Calculated properties

DFT (PBE) run on La3Ge2N3O4 (space group Immm) finished: formation energy from the elements = -1.77 eV/atom
MACE-MPA-0 (machine-learned potential) run on AlBiS3 (space group R3c) finished: formation energy from the elements = -0.60 eV/atom